{"compound": "alpha-Al2O3", "system": "substitutional Ta impurity at the Al site (Ta_Al), total magnetic moment 1 μB for q = +1 and 2 μB for q = 0", "method": "DD-r2SCAN", "remark": "such values missed their lab check", "vertical emission energy for radiative electron capture at charge state +1 [eV]": 2.44, "vertical absorption energy for exciting an electron from the defect at charge 0 to the conduction band [eV]": 4.91, "vertical emission energy for radiative capture of a hole by the defect in charge state 0 [eV]": 5.24, "E_opt (vertical), hole photoionization to the valence band from charge +1 [eV]": 7.71}
{"compound": "cubic In2O3", "system": "N-H pair (N_O–H_i), spin magnetic moments of 1 and 0 μB in charge states +3 and +2, respectively, metastable in charge state +3", "method": "DD-r2SCAN", "remark": "it has rearranged away from the named sites; one charge is never the lowest (negative U); the pair isn't bound at some charges; such values missed their lab check", "vertical emission energy for radiative electron capture at charge state +3 [eV]": 0.99}
{"compound": "rutile TiO2", "system": "substitutional Tc impurity at the Ti site (Tc_Ti), total magnetic moment 2 μB for q = +1 and 3 μB for q = 0", "method": "HISS", "remark": "depends on the cell's size; the host also self-traps holes; such values missed their lab check", "vertical emission energy for radiative capture of a hole by the defect in charge state 0 [eV]": 0.64, "E_opt (vertical), hole photoionization to the valence band from charge +1 [eV]": 2.73}
{"compound": "4H-SiC", "system": "substitutional Al impurity at the C site (Al_C), quasi-cubic C site, spin moment 0 μB in charge state +5 and 1 μB in charge state +4", "method": "r2SCAN", "remark": "it has rearranged away from the named sites; an unsure charge correction; one charge would lose its carrier to a band; such energies were too low in their lab check", "vertical emission energy for radiative electron capture at charge state +5 [eV]": 2.54, "E_opt (vertical), hole photoionization to the valence band from charge +5 [eV]": 0.07}
{"compound": "α-quartz SiO2", "space_group": "P3221", "system": "S on O's site next to interstitial H, net spin 1 μB at charge +2 and 0 μB at charge +1, in a metastable form at charge +1", "method": "HISS", "remark": "the same atoms are lower as another defect; the pair isn't bound at some charges; such values missed their lab check", "vertical emission energy for radiative electron capture at charge state +2 [eV]": 6.80, "E_opt (vertical), hole photoionization to the valence band from charge +2 [eV]": 2.17}
{"compound": "monoclinic HfO2", "system": "vacancy-H pair (V_O–H_i), O site with 3 Hf ligands, mean bond length 2.08 Å, net spin moment 0 μB when the charge is +1 and 1 μB when it is 0", "method": "HISS", "remark": "one charge is never the lowest (negative U); the host also self-traps holes; such values missed their lab check", "vertical emission energy for radiative capture of a hole by the defect in charge state 0 [eV]": 5.00}
{"compound": "HfZrO4", "space_group": "Pc, monoclinic", "system": "Ga-vacancy pair (Ga_Hf–V_O), on the O sublattice with 2 Hf and 1 Zr neighbours, average bond length 2.11 Å, total magnetization 0 μB for q = +1 and 1 μB for q = 0, in a metastable structure at q = +1", "method": "r2SCAN", "remark": "one charge is never the lowest (negative U); the host also self-traps holes; such energies were too low in their lab check", "vertical emission energy for radiative capture of a hole by the defect in charge state 0 [eV]": 1.87, "E_opt (vertical), hole photoionization to the valence band from charge +1 [eV]": 4.32}
{"compound": "diamond-cubic Ge", "system": "N-Sn pair (N_Ge–Sn_Ge), total magnetic moment 1 μB for q = 0 and 0 μB for q = -1", "method": "HISS", "remark": "such values missed their lab check", "vertical emission energy for radiative electron capture at charge state 0 [eV]": 0.18, "vertical absorption energy for exciting an electron from the defect at charge -1 to the conduction band [eV]": 0.91, "vertical emission energy for radiative capture of a hole by the defect in charge state -1 [eV]": 0.15, "E_opt (vertical), hole photoionization to the valence band from charge 0 [eV]": 0.89}
{"compound": "wurtzite AlN", "system": "Mg-vacancy pair (Mg_Al–V_Al), total magnetic moment 2 μB for q = -2 and 1 μB for q = -3", "method": "r2SCAN", "remark": "the pair isn't bound at some charges; such energies were too low in their lab check", "vertical emission energy for radiative electron capture at charge state -2 [eV]": 1.88, "vertical absorption energy for exciting an electron from the defect at charge -3 to the conduction band [eV]": 3.02, "vertical emission energy for radiative capture of a hole by the defect in charge state -3 [eV]": 1.89, "E_opt (vertical), hole photoionization to the valence band from charge -2 [eV]": 3.02}
{"compound": "monoclinic ZrO2", "system": "substitutional vanadium impurity at the Zr site, total magnetic moment 2 μB for q = -1 and 3 μB for q = -2", "method": "HSE06", "remark": "the host also self-traps holes; such energies were too low in their lab check", "vertical emission energy for radiative capture of a hole by the defect in charge state -2 [eV]": 3.43}
{"compound": "cubic CdTe", "system": "interstitial Te (Te_i), total magnetic moment 1 μB for q = +1 and 0 μB for q = 0", "method": "DD-r2SCAN", "remark": "such values missed their lab check", "vertical emission energy for radiative electron capture at charge state +1 [eV]": 1.09, "vertical absorption energy for exciting an electron from the defect at charge 0 to the conduction band [eV]": 1.62, "vertical emission energy for radiative capture of a hole by the defect in charge state 0 [eV]": 0.18, "E_opt (vertical), hole photoionization to the valence band from charge +1 [eV]": 0.71}
{"compound": "β-Ga2O3", "system": "S-vacancy pair (S_O–V_Ga), mean bond lengths 1.84 Å to the 4 O neighbours of the Ga site and 1.91 Å to the 3 Ga neighbours of the O site, net magnetization 1 μB at charge -2 and 0 μB at charge -3", "method": "HISS", "remark": "one charge is never the lowest (negative U); such values missed their lab check", "vertical emission energy for radiative electron capture at charge state -2 [eV]": 0.70, "vertical absorption energy for exciting an electron from the defect at charge -3 to the conduction band [eV]": 2.81}
{"compound": "InGaZnO4", "space_group": "P2/m, monoclinic", "system": "W-O pair (W_In–O_i), cations ordered, In site, first shell of 6 O with mean distance 2.19 Å, m_tot = 0 μB at q = +3 and 1 μB at q = +2, metastable (not lowest-energy) state at q = +2", "method": "HISS", "remark": "one charge is never the lowest (negative U); such values missed their lab check", "vertical emission energy for radiative electron capture at charge state +3 [eV]": 0.42, "vertical absorption energy for exciting an electron from the defect at charge +2 to the conduction band [eV]": 2.57, "vertical emission energy for radiative capture of a hole by the defect in charge state +2 [eV]": 1.48, "E_opt (vertical), hole photoionization to the valence band from charge +3 [eV]": 3.62}
{"compound": "C-type Y2O3", "system": "substitutional Ni impurity at the Y site (Ni_Y), Y site with O coordination number 6 and average bond distance 2.28 Å, supercell moment 1 μB for charge +2, 0 μB for charge +1, metastable atomic arrangement for charge +2", "method": "DD-r2SCAN", "remark": "the same atoms are lower as another defect; the host also self-traps holes; such values missed their lab check", "vertical emission energy for radiative capture of a hole by the defect in charge state +1 [eV]": 0.22, "E_opt (vertical), hole photoionization to the valence band from charge +2 [eV]": 2.08}
{"compound": "zinc-blende ZnS", "space_group": "F-43m, cubic", "system": "S vacancy (V_S), total magnetic moment 1 μB for q = +1 and 0 μB for q = 0", "method": "DD-r2SCAN", "remark": "one charge is never the lowest (negative U); such values missed their lab check", "vertical emission energy for radiative electron capture at charge state +1 [eV]": 1.09, "vertical absorption energy for exciting an electron from the defect at charge 0 to the conduction band [eV]": 3.76, "vertical emission energy for radiative capture of a hole by the defect in charge state 0 [eV]": 0.17, "E_opt (vertical), hole photoionization to the valence band from charge +1 [eV]": 2.85}
{"compound": "zinc-blende GaP", "space_group": "F-43m", "system": "As on Ga's site, net spin 0 μB at charge +2 and 1 μB at charge +1", "method": "r2SCAN", "remark": "the same atoms are lower as another defect; such energies were too low in their lab check", "vertical emission energy for radiative electron capture at charge state +2 [eV]": 1.19, "vertical absorption energy for exciting an electron from the defect at charge +1 to the conduction band [eV]": 1.63, "vertical emission energy for radiative capture of a hole by the defect in charge state +1 [eV]": 0.22, "E_opt (vertical), hole photoionization to the valence band from charge +2 [eV]": 0.66}
{"compound": "cubic InP", "space_group": "F-43m, cubic", "system": "substitutional Ag impurity at the In site (Ag_In), total magnetic moment 1 μB for q = -1 and 0 μB for q = -2", "method": "r2SCAN", "remark": "such energies were too low in their lab check", "vertical emission energy for radiative electron capture at charge state -1 [eV]": 0.40, "vertical absorption energy for exciting an electron from the defect at charge -2 to the conduction band [eV]": 0.59, "vertical emission energy for radiative capture of a hole by the defect in charge state -2 [eV]": 0.43, "E_opt (vertical), hole photoionization to the valence band from charge -1 [eV]": 0.63}
{"compound": "diamond cubic Si", "system": "Ga-Te pair (Ga_Si–Te_Si), total magnetic moment 0 μB for q = +1 and 1 μB for q = 0", "method": "DD-r2SCAN", "remark": "depends on the cell's size; such values missed their lab check", "vertical emission energy for radiative electron capture at charge state +1 [eV]": 0.10, "vertical absorption energy for exciting an electron from the defect at charge 0 to the conduction band [eV]": 0.15, "vertical emission energy for radiative capture of a hole by the defect in charge state 0 [eV]": 1.00, "E_opt (vertical), hole photoionization to the valence band from charge +1 [eV]": 1.05}
{"compound": "zinc-blende SiGe", "system": "P-vacancy pair (P_Si–V_Si), alloy with ordered site occupancy, spin-only moment 1 μ_B at charge state 0, 2 μ_B at charge state -1", "method": "r2SCAN", "remark": "the spin is unsure; the same atoms are lower as another defect; such energies were too low in their lab check", "vertical emission energy for radiative electron capture at charge state 0 [eV]": 0.38, "vertical absorption energy for exciting an electron from the defect at charge -1 to the conduction band [eV]": 0.52, "vertical emission energy for radiative capture of a hole by the defect in charge state -1 [eV]": 0.26, "E_opt (vertical), hole photoionization to the valence band from charge 0 [eV]": 0.39}
{"compound": "rock-salt MgO", "system": "substitutional Ti impurity at the Mg site (Ti_Mg), total magnetic moment 0 μB for q = +2 and 1 μB for q = +1", "method": "r2SCAN", "remark": "such energies were too low in their lab check", "vertical emission energy for radiative electron capture at charge state +2 [eV]": 1.87, "vertical absorption energy for exciting an electron from the defect at charge +1 to the conduction band [eV]": 4.30, "vertical emission energy for radiative capture of a hole by the defect in charge state +1 [eV]": 1.39, "E_opt (vertical), hole photoionization to the valence band from charge +2 [eV]": 3.82}
{"compound": "rutile SnO2", "system": "substitutional Mo impurity at the Sn site (Mo_Sn), total magnetic moment 0 μB for q = +2 and 1 μB for q = +1", "method": "DD-r2SCAN", "remark": "such values missed their lab check", "vertical emission energy for radiative electron capture at charge state +2 [eV]": 1.45, "vertical absorption energy for exciting an electron from the defect at charge +1 to the conduction band [eV]": 3.32, "vertical emission energy for radiative capture of a hole by the defect in charge state +1 [eV]": 0.67, "E_opt (vertical), hole photoionization to the valence band from charge +2 [eV]": 2.53}
{"compound": "tetragonal SrTiO3", "space_group": "I4/mcm, tetragonal", "system": "substitutional Mg impurity at the Ti site (Mg_Ti), total magnetic moment 1 μB for q = -1 and 0 μB for q = -2", "method": "DD-r2SCAN", "remark": "one charge is never the lowest (negative U); depends on the cell's size; may include a distortion of the host itself; such values missed their lab check", "vertical emission energy for radiative electron capture at charge state -1 [eV]": 1.92, "E_opt (vertical), hole photoionization to the valence band from charge -1 [eV]": 1.83}
{"compound": "cubic diamond (C)", "system": "substitutional Na dopant (Na_C), total magnetic moment 2 μB for q = -1 and 1 μB for q = -2", "method": "HSE06", "remark": "the spin is unsure; such energies were too low in their lab check", "vertical emission energy for radiative electron capture at charge state -1 [eV]": 1.14, "vertical absorption energy for exciting an electron from the defect at charge -2 to the conduction band [eV]": 1.33, "vertical emission energy for radiative capture of a hole by the defect in charge state -2 [eV]": 3.96, "E_opt (vertical), hole photoionization to the valence band from charge -1 [eV]": 4.16}
{"compound": "tetragonal GeO2", "system": "substitutional Tc impurity at the Ge site (Tc_Ge), total magnetic moment 2 μB for q = +1 and 3 μB for q = 0", "method": "r2SCAN", "remark": "such energies were too low in their lab check", "vertical emission energy for radiative electron capture at charge state +1 [eV]": 0.99, "vertical absorption energy for exciting an electron from the defect at charge 0 to the conduction band [eV]": 2.50, "E_opt (vertical), hole photoionization to the valence band from charge +1 [eV]": 1.51}